non-crystalline SiO$_2$ with 4.1 surface OH groups per square nanometer, reaction [C2H3O2]* + Ru(cymene)(chd) → [C2H3O2]Ru(cymene)* + chd (Ru(cymene)(chd) = (1,3-cyclohexadiene)(p-cymene)ruthenium) at a full inhibitor layer of acetic acid (bound by AcOH + OH* → C2H3O2* + H2O; 3.4 per nm²), less one molecule per cell,, supercell area 1.45 nm², p$_{gas}$ = 10 Pa / transition-state theory on HSE06-D3(BJ)//r²SCAN+rVV10 (remark: not checked against measurements; from a constrained structure, not a true saddle; one patch of a glass that a learned potential made; the slab has a lower form; the true top may be higher; with estimated vibrations) / log10 of the net turnover frequency in s⁻¹ at 150 °C, neglecting competing reactions: -31.7 / log10 of the net turnover frequency in s⁻¹ at 250 °C, neglecting competing reactions: -26.1 / log10 of the net turnover frequency in s⁻¹ at 350 °C, neglecting competing reactions: -22.3
amorphous Al2O3 with 7.2 OH per nm², reaction [C8H17S]* + MoCl5 → Cl* + [C8H17S]MoCl4 at a full inhibitor layer of 1-octanethiol (bound by OctSH + OH* → C8H17S* + H2O; 4.5 per nm²), less one molecule per cell,, 1.11 nm² cell, gas at 10 Pa / transition-state theory on optB88-vdW//r²SCAN+rVV10 (remark: not checked against measurements; from a constrained structure, not a true saddle; in the adsorbed product the ligand only bridges to the surface; one patch of a glass that a learned potential made; the slab has a lower form; the true top may be higher; with estimated vibrations) / log10 of the net turnover frequency in s⁻¹ at 250 °C, neglecting competing reactions: 2.7 / log10 of the net turnover frequency in s⁻¹ at 400 °C, neglecting competing reactions: 1.6 / log10 of the net turnover frequency in s⁻¹ at 550 °C, neglecting competing reactions: 0.9
amorphous HfO2 with 6.7 OH per nm², carrying the product of MoOCl4 → MoOCl3* + Cl*, reaction MoOCl3* + H2 → MoHOCl2* + HCl, 1.19 nm² cell, gas at 10 Pa / transition-state theory on optB88-vdW//r²SCAN+rVV10 (remark: not checked against measurements; a lower path may exist; one patch of a glass that a learned potential made; other bonds change too; the precursor's own reaction is doubtful; the reference surface relaxed to a lower form) / log10 of the net turnover frequency in s⁻¹ at 150 °C, neglecting competing reactions: -12.4 / log10 of the net turnover frequency in s⁻¹ at 250 °C, neglecting competing reactions: -9.6 / log10 of the net turnover frequency in s⁻¹ at 350 °C, neglecting competing reactions: -7.7 / log10 of the net turnover frequency in s⁻¹ at 450 °C, neglecting competing reactions: -6.3
Si(110) slab with one H adsorbed on each Si atom of the top layer, reaction Si-H* + Si2H6 → Si-SiH2(SiH3)* + H2, supercell area 1.25 nm², p$_{gas}$ = 10 Pa / transition-state theory on rev-vdW-DF2//r²SCAN+rVV10 (remark: this method missed its lab check on sticking probabilities; with estimated vibrations) / log10 of the net turnover frequency in s⁻¹ at 150 °C, neglecting competing reactions: -25.3 / log10 of the net turnover frequency in s⁻¹ at 250 °C, neglecting competing reactions: -20.2 / log10 of the net turnover frequency in s⁻¹ at 350 °C, neglecting competing reactions: -16.7 / log10 of the net turnover frequency in s⁻¹ at 450 °C, neglecting competing reactions: -14.2
amorphous-like RuO$_2$ layer on Ru(0001) with 3.8 surface OH per nm² (modelling Ru's native oxide), reaction MoCl5 → MoCl4* + Cl* at a full inhibitor layer of acetic acid (bound by AcOH + OH* → C2H3O2* + H2O; 3.8 per nm²), supercell area 1.57 nm², p$_{gas}$ = 10 Pa / transition-state theory on r²SCAN+rVV10 (remark: not checked against measurements; its electronic state is in doubt; one patch of a glass that a learned potential made; other bonds change too; the product can fall back, so it assumes a further step that takes 1 s; with estimated vibrations) / log10 of the net turnover frequency in s⁻¹ at 250 °C, neglecting competing reactions: 4.1 / log10 of the net turnover frequency in s⁻¹ at 400 °C, neglecting competing reactions: 0.7 / log10 of the net turnover frequency in s⁻¹ at 550 °C, neglecting competing reactions: -2.0
amorphous TiO2 with 4.1 OH per nm², reaction O-H* + Ru(C6H6)(chd) → O-Ru(C6H6)(chd·H)* (Ru(C6H6)(chd) = (benzene)(1,3-cyclohexadiene)ruthenium), 1.46 nm² cell, gas at 10 Pa / transition-state theory on rev-vdW-DF2//r²SCAN+rVV10 (remark: this method missed its lab check on sticking probabilities; a lower path may exist; one patch of a glass that a learned potential made; the product can fall back, so it assumes a further step that takes 1 s) / log10 of the net turnover frequency in s⁻¹ at 150 °C, neglecting competing reactions: -2.1 / log10 of the net turnover frequency in s⁻¹ at 250 °C, neglecting competing reactions: -4.7 / log10 of the net turnover frequency in s⁻¹ at 350 °C, neglecting competing reactions: -6.4 / log10 of the net turnover frequency in s⁻¹ at 450 °C, neglecting competing reactions: -7.7
amorphous Si3N4 with 4.3 NH2 and 4.3 NH per nm², reaction [C2H3O2]* + Mo(NtBu)2(NMe2)2 → NMe2* + [C2H3O2]Mo(NtBu)2(NMe2) (Mo(NtBu)2(NMe2)2 = bis(tert-butylimido)bis(dimethylamido)molybdenum) at a full inhibitor layer of acetic acid (bound by AcOH + NH2* → C2H3O2* + NH3; 4.3 per nm²), 1.16 nm² cell, gas at 10 Pa / transition-state theory on r²SCAN+rVV10 (remark: not checked against measurements; an unconfirmed saddle; crowded by its periodic images; its edge-sharing tetrahedra may be unusually reactive; one patch of a glass that a learned potential made; other bonds change too; the slab has a lower form; with estimated vibrations) / log10 of the net turnover frequency in s⁻¹ at 150 °C, neglecting competing reactions: -22.1 / log10 of the net turnover frequency in s⁻¹ at 250 °C, neglecting competing reactions: -18.9 / log10 of the net turnover frequency in s⁻¹ at 350 °C, neglecting competing reactions: -16.7
pristine W(110), reaction [C2H3O2]* + Mo(NtBu)2(NMe2)2 → NMe2* + [C2H3O2]Mo(NtBu)2(NMe2)* (Mo(NtBu)2(NMe2)2 = bis(tert-butylimido)bis(dimethylamido)molybdenum) at a full inhibitor layer of acetic acid (bound by AcOH → C2H3O2* + ½ H2; 7.4 per nm²), less one molecule per cell,, supercell area 1.48 nm², p$_{gas}$ = 10 Pa / transition-state theory on r²SCAN+rVV10 (remark: not checked against measurements; from a constrained structure, not a true saddle; the final products' energy is unknown; with estimated vibrations) / log10 of the net turnover frequency in s⁻¹ at 150 °C, neglecting competing reactions: -58.3 / log10 of the net turnover frequency in s⁻¹ at 250 °C, neglecting competing reactions: -48.4 / log10 of the net turnover frequency in s⁻¹ at 350 °C, neglecting competing reactions: -41.7
bare Mo(110), reaction Mo(PhEt)2 → C16H19Mo* + H* (by C-H scission; Mo(PhEt)2 = bis(ethylbenzene)molybdenum) at a full inhibitor layer of (dimethylamino)trimethylsilane (bound by SiMe3(NMe2) → SiC5H14N* + ½ H2; 2.0 per nm²), 1.54 nm² cell, gas at 10 Pa / transition-state theory on r²SCAN+rVV10 (remark: not checked against measurements; a structure isn't fully relaxed; an unconfirmed saddle; assumes that the H is carried off; with estimated vibrations) / log10 of the net turnover frequency in s⁻¹ at 150 °C, neglecting competing reactions: -5.0 / log10 of the net turnover frequency in s⁻¹ at 250 °C, neglecting competing reactions: -4.4 / log10 of the net turnover frequency in s⁻¹ at 350 °C, neglecting competing reactions: -4.0
pristine Ru(0001), reaction Ru(EtCp)2 → C14H17Ru* + H* (by C-H scission; Ru(EtCp)2 = bis(ethylcyclopentadienyl)ruthenium) at a full inhibitor layer of HCOOH (bound by HCOOH → CHO2* + ½ H2; 7.6 per nm²), less one molecule per cell,, supercell area 1.57 nm², p$_{gas}$ = 10 Pa / transition-state theory on r²SCAN+rVV10 (remark: not checked against measurements; an unconfirmed saddle; assumes that the H is carried off; with estimated vibrations) / log10 of the net turnover frequency in s⁻¹ at 150 °C, neglecting competing reactions: -5.7 / log10 of the net turnover frequency in s⁻¹ at 250 °C, neglecting competing reactions: -4.9 / log10 of the net turnover frequency in s⁻¹ at 350 °C, neglecting competing reactions: -4.4
wurtzite-type CoO(0001) surface with a bridging OH coverage of 5.7 nm⁻² (model of the native oxide of Co), reaction O-H* + HfCp(OMe)3 → O-Hf(OMe)3* + CpH (HfCp(OMe)3 = (cyclopentadienyl)trimethoxohafnium), supercell area 1.40 nm², p$_{gas}$ = 10 Pa / transition-state theory on rev-vdW-DF2//r²SCAN+rVV10 (remark: this method missed its lab check on sticking probabilities; includes a rearrangement of the surface; other bonds change too; this method nearly closes the oxide's gap; with estimated vibrations) / log10 of the net turnover frequency in s⁻¹ at 150 °C, neglecting competing reactions: 4.1 / log10 of the net turnover frequency in s⁻¹ at 250 °C, neglecting competing reactions: 4.1 / log10 of the net turnover frequency in s⁻¹ at 350 °C, neglecting competing reactions: 4.0 / log10 of the net turnover frequency in s⁻¹ at 450 °C, neglecting competing reactions: 3.3
pristine Cu(111), reaction Hf(NO3)4 → HfN4O12* (with its ring open) at a full inhibitor layer of acetic acid (bound by AcOH → C2H3O2* + ½ H2; 6.7 per nm²), supercell area 1.48 nm², p$_{gas}$ = 10 Pa / transition-state theory on r²SCAN+rVV10 (remark: not checked against measurements; an unconfirmed saddle; the inhibitors move aside, over an unknown barrier; the product can fall back, so it assumes a further step that takes 1 s; with estimated vibrations) / log10 of the net turnover frequency in s⁻¹ at 150 °C, neglecting competing reactions: -2.1 / log10 of the net turnover frequency in s⁻¹ at 250 °C, neglecting competing reactions: -2.5 / log10 of the net turnover frequency in s⁻¹ at 350 °C, neglecting competing reactions: -4.2
non-crystalline Ta$_2$O$_5$ with 4.7 surface OH groups per square nanometer, reaction [C4H9O3P]H* + HfCl4 → [C4H9O3P]HfCl3* + HCl at a full inhibitor layer of butylphosphonic acid (bound by BuPO3H2 + OH* → PC4H10O3* + H2O; 4.7 per nm²), less one molecule per cell,, supercell area 1.27 nm², p$_{gas}$ = 10 Pa / transition-state theory on HSE06-D3(BJ)//r²SCAN+rVV10 (remark: not checked against measurements; a chelated product may be lower; from a constrained structure, not a true saddle; one patch of a glass that a learned potential made; the products lie above the transition state; the reference layer relaxed to a lower form; the slab has a lower form; with estimated vibrations) / log10 of the net turnover frequency in s⁻¹ at 150 °C, neglecting competing reactions: 1.1 / log10 of the net turnover frequency in s⁻¹ at 250 °C, neglecting competing reactions: 3.7 / log10 of the net turnover frequency in s⁻¹ at 350 °C, neglecting competing reactions: 4.1